First-principles data

Q: What does PBEsol give for the (110) surface plane of TiRuFeAl [F$\bar{4}$3m, no. 216] (thickness t = 8.4 Å)?
A: The work function is 4.7 eV.

Q: What does EAM (force field) give for FeCo$_{3}$Pt$_{2}$Ni$_{6}$ [Immm, no. 71]?
A: The transverse speed of sound in a polycrystal is 2.330 km/s and the elastic Debye temperature is 347.0 K.

Q: What does MACE-MPA-0 (machine-learned potential) give for La2AgP2O [C2/m]?
A: The volume is 21 Å³ per atom.

Task: estimate the HSE06 result for MnFe$_{5}$Co$_{2}$ [Cmm2, no. 35].
Answer: density of states within about 0.2 eV of the Fermi level 0.372 states/eV per atom, spin polarisation near the Fermi level -43.77 % and largest spin moment on one atom 3.508 μB

Q: What does rev-vdW-DF2 give for neutral v$_\text{Se}$ (site 2 of 3) in Pb$_{4}$Sn$_{3}$S$_{4}$Se$_{3}$ [Cm, no. 8] (42-site supercell, all Δμ = 0 relative to the elemental phases) (remark: doubtful: it includes the strain energy of another functional's geometry)?
A: The defect formation energy is 2.6 eV.

Q: What does PBEsol give for TiCo$_{2}$NiSi$_{2}$ [Pmn2$_{1}$, no. 31]?
A: The energy of formation is -0.7 eV per atom.

Task: estimate the LDA result for the (100) surface plane of W$_{3}$Al$_{8}$ [C2/m, no. 12] (thickness t = 13.4 Å).
Answer: calculated band gap 0.0 eV

Task: estimate the HSE06 result for Sb$_\text{Sn}$ (site 2 of 4) in Pb$_{2}$Sn$_{4}$Se$_{5}$Te [P3m1, no. 156] (1 out of 12).
Answer: calculated widest gap near the Fermi level 0.408 eV and calculated gap between filled and empty levels 0.000 eV

Q: What does rev-vdW-DF2 give for Cd$_\text{Ta}$ in 2H-tantalum(IV) sulfide (1 out of 8) (remark: doubtful: the cells may differ in a second way, such as a distortion that only some of them made, so their differences needn't come from the stated change)?
A: The density of states within about 0.4 eV of the Fermi level is 0.568 states/eV per atom.

Q: What does PBEsol+SOC give for Sb$_\text{Zn}$ (site 1 of 2) in CdZn$_{2}$S$_{3}$ [R3m, no. 160] (1 out of 8) (remark: doubtful: the moment doesn't fit the electron count, so bands are partly filled on this k-mesh)?
A: The net spin moment of the cell is 0.893 μB, the largest spin moment on one atom is 0.234 μB and the largest orbital moment on one atom, in size is 0.003 μB.

Task: estimate the r²SCAN result for VIrRh2 [P4/mmm].
Answer: lattice constant a 3.769 Å and lattice constant c 3.817 Å

Task: estimate the HSE06 result for Ir substituting for Zn (site 5 of 8) in ZnS [P3m1] (1 in 24).
Answer: lattice constant a 3.837 Å, lattice constant c 25.11 Å, mean distance from the doped site to its 4 nearest neighbours 2.373 Å and change in volume per atom 0.191 %

Task: estimate the N12 result for RbAmCO$_{5}$ [P6$_{3}$/mmc, no. 194].
Answer: largest spin moment on one atom 4.358 μB

Task: estimate the r²SCAN result for Re$_\text{Mo}$ (site 2 of 2) in beta′-molybdenum(VI) oxide [P2$_{1}$/c, no. 14] (1 out of 8) (remark: doubtful).
Answer: substitution energy 1.5 eV

Q: What does PBEsol give for Zr$_{4}$ZnInC$_{2}$ [P$\bar{6}$m2, no. 187]?
A: The energy of formation is -0.7 eV per atom.

Task: estimate the optB88-vdW result for a freestanding sheet of NbMoSe$_{4}$.
Answer: work function 5.6 eV